First-principles data

Task: estimate the PBE0-D3(BJ)//ωB97X-D3(BJ) result for the reactant complex of the gas-phase reaction Al(CH3CH(CH3)O)(CH3)2 + cyclo[NHSiH2NHSiH2] → Al(cyclo[NSiH2NHSiH2])(CH3CH(CH3)O)(CH3) + CH4 (singlet; second reactant: a molecular model of a silazane ring of two Si; surface modeled: silicon nitride) (remark: not checked against measurements; a structure keeps a stray imaginary mode).
Answer: enthalpy change from the free reactants at 298 K -94.4 kJ/mol

Q: What does PW6B95-D3(BJ)//ωB97X-D3(BJ) give for the pre-reactive complex in the gas-phase reaction of TaCl5 with CH3CH(CH3)OH forming Ta(CH3CH(CH3)O)Cl4 and HCl (S = 0) (remark: not checked against measurements)?
A: The enthalpy change from the free reactants at 298 K is -94.1 kJ/mol.

Task: estimate the r2SCAN-D4//ωB97X-D3(BJ) result for the reactant complex of the gas-phase ligand exchange MoH2Cp2 + Al(CH3)3 → MoH(CH3)Cp2 + AlH(CH3)2 (singlet) (remark: not checked against measurements).
Answer: enthalpy change from the free reactants at 298 K -69.7 kJ/mol

Task: estimate the ωB97M-V//ωB97X-D3(BJ) result for the reactant-side complex (gas-phase protolysis, MoO2Cl2 + N2H4 → MoO2(NH2NH)Cl + HCl) (S = 0) (remark: not checked against measurements).
Answer: enthalpy change from the free reactants at 298 K -82.0 kJ/mol

Q: What does r2SCAN-D4//ωB97X-D3(BJ) give for the reactant adduct of the vapor-phase abstraction step WOCl4 + SiH3 → WOCl3 + SiH3Cl (in the doublet electronic state) (remark: not checked against measurements; strong spin-orbit coupling is left out)?
A: The enthalpy change from the free reactants at 298 K is -9.7 kJ/mol.

Task: estimate the PW6B95-D3(BJ)//ωB97X-D3(BJ) result for the reactant complex of the gas-phase insertion SiH2I2 + SiH2 → SiH3SiHI2 (singlet) (remark: not checked against measurements).
Answer: enthalpy change from the free reactants at 298 K -63.0 kJ/mol

Q: What does PBE0-D3(BJ)//ωB97X-D3(BJ) give for the complex formed between Al(CH3)3 and Si(OH)(OSiH3)3 in the gas phase before they react to yield Al(CH3)2(OH) and Si(CH3)(OSiH3)3 (singlet; second reactant: a molecular model of a lone silanol; surface modeled: silica) (remark: not checked against measurements)?
A: The enthalpy change from the free reactants at 298 K is -74.5 kJ/mol.

Task: estimate the PW6B95-D3(BJ)//ωB97X-D3(BJ) result for the reactant complex of the gas-phase reaction Hf(N(CH3)2)3Cp + SiH3NHSiH3 → Hf(N(SiH3)2)(N(CH3)2)3 + CpH (singlet; second reactant: a molecular model of an imide bridge; surface modeled: silicon nitride) (remark: not checked against measurements).
Answer: enthalpy change from the free reactants at 298 K -34.4 kJ/mol

Q: What does r2SCAN-D4//ωB97X-D3(BJ) give for the reactant complex of the gas-phase reaction Ru(chd)(CO)2 + Si(OOH)(OSiH3)3 → RuH(OOSi(OSiH3)3)(chd)(CO)2 (singlet; second reactant: a molecular model of a hydroperoxide; surface modeled: silica; chd: 1,3-cyclohexadiene) (remark: not checked against measurements)?
A: The enthalpy change from the free reactants at 298 K is -121.2 kJ/mol.

Task: estimate the PW6B95-D3(BJ)//ωB97X-D3(BJ) result for the reactant complex of the gas-phase oxidative addition Pt(CH3)2 + SiH2Cl2 → PtH(SiHCl2)(CH3)2 (singlet) (remark: not checked against measurements).
Answer: enthalpy change from the free reactants at 298 K -75.6 kJ/mol

Q: What does ωB97M-V//ωB97X-D3(BJ) give for the reactant complex of the gas-phase oxidative addition Ru(acac)2(CO) + NH3 → RuH(acac)2(NH2)(CO) (singlet; acac: acetylacetonate) (remark: not checked against measurements)?
A: The enthalpy change from the free reactants at 298 K is -127.4 kJ/mol.

Task: estimate the PBE0-D3(BJ)//ωB97X-D3(BJ) result for an intermediate of the gas-phase ligand exchange TaI5 + Al(CH3)2Cl → TaClI4 + Al(CH3)2I (singlet, with both the old and the new bonds) (remark: not checked against measurements).
Answer: enthalpy change from the free reactants at 298 K -89.8 kJ/mol

Q: What does ωB97M-V//ωB97X-D3(BJ) give for the product complex of the gas-phase reaction Si(CH3)3(OCH3) + Si(OH)(NH2)3 → Si(CH3)3(OSi(NH2)3) + CH3OH (singlet; second reactant: a molecular model of a silanol on nitride; surface modeled: silicon nitride) (remark: not checked against measurements)?
A: The enthalpy change from the free reactants at 298 K is -52.1 kJ/mol.

Q: What does PBE0-D3(BJ)//ωB97X-D3(BJ) give for the complex formed between CH3CH2OH and Si(OH)(OSiH3)3 in the gas phase before they react to yield H2O and Si(OSiH3)3(OCH2CH3) (singlet; second reactant: a molecular model of a lone silanol; surface modeled: silica) (remark: not checked against measurements)?
A: The enthalpy change from the free reactants at 298 K is -36.8 kJ/mol.

Task: estimate the ωB97M-V//ωB97X-D3(BJ) result for the product complex for the gas-phase ligand-exchange reaction IrCl(CO)3 + AlH3 → IrH(CO)3 + AlH2Cl (S = 0) (remark: not checked against measurements).
Answer: enthalpy change from the free reactants at 298 K -228.2 kJ/mol

Q: What does ωB97M-V//ωB97X-D3(BJ) give for the reactant complex (RC) for the ligand-exchange reaction Al(CH3)2Cl + BH3 → AlH(CH3)2 + BH2Cl in the gas phase (S = 0) (remark: not checked against measurements)?
A: The enthalpy change from the free reactants at 298 K is -118.8 kJ/mol.

Q: What does ωB97M-V//ωB97X-D3(BJ) give for the reactant complex of the gas-phase oxidative addition Ru(chd)(CO)2 + SiH2Cl2 → RuH(SiHCl2)(chd)(CO)2 (singlet; chd: 1,3-cyclohexadiene) (remark: not checked against measurements)?
A: The enthalpy change from the free reactants at 298 K is -55.7 kJ/mol.

Task: estimate the r2SCAN-D4//ωB97X-D3(BJ) result for the pre-reactive complex for the oxidative addition reaction Co(CO)3 + HI → CoHI(CO)3 in the gas phase (in the doublet electronic state) (remark: not checked against measurements).
Answer: enthalpy change from the free reactants at 298 K -53.5 kJ/mol

Q: What does PW6B95-D3(BJ)//ωB97X-D3(BJ) give for an intermediate of the gas-phase ligand exchange Cu(iPr-amd) + AlH3 → CuH + AlH2(iPr-amd) (singlet, with both the old and the new bonds; iPr-amd: N,N'-diisopropylacetamidinate) (remark: not checked against measurements)?
A: The enthalpy change from the free reactants at 298 K is -275.2 kJ/mol.

Task: estimate the r2SCAN-D4//ωB97X-D3(BJ) result for the reactant complex of the gas-phase abstraction Pt(CH3)2(cod) + OH → Pt(CH2)(CH3)(cod) + H2O (doublet; cod: 1,5-cyclooctadiene) (remark: not checked against measurements).
Answer: enthalpy change from the free reactants at 298 K -110.8 kJ/mol

Q: What does r2SCAN-D4//ωB97X-D3(BJ) give for the product complex of the gas-phase ligand exchange SiHCl3 + Al(N(CH3)2)3 → SiHCl2N(CH3)2 + Al(N(CH3)2)2Cl (S = 0) (remark: not checked against measurements)?
A: The enthalpy change from the free reactants at 298 K is -160.1 kJ/mol.

Task: estimate the r2SCAN-D4//ωB97X-D3(BJ) result for the reactant complex of the gas-phase abstraction Pt(CH3)3Cp + OH → Pt(CH2)(CH3)2Cp + H2O (doublet) (remark: not checked against measurements).
Answer: enthalpy change from the free reactants at 298 K -23.3 kJ/mol

Task: estimate the r2SCAN-D4//ωB97X-D3(BJ) result for the reactant complex for MoCl5 + Si(NH2)4 → Mo(NHSi(NH2)3)Cl4 + HCl in the gas phase (doublet; second reactant: a molecular model of an amino group; surface modeled: silicon nitride) (remark: not checked against measurements).
Answer: enthalpy change from the free reactants at 298 K -108.7 kJ/mol

Q: What does PBE0-D3(BJ)//ωB97X-D3(BJ) give for the product complex of the gas-phase ligand exchange Cu(iPr-amd) + Zn(C2H5)2 → Cu(C2H5) + Zn(iPr-amd)(C2H5) (singlet; iPr-amd: N,N'-diisopropylacetamidinate) (remark: not checked against measurements)?
A: The enthalpy change from the free reactants at 298 K is -188.4 kJ/mol.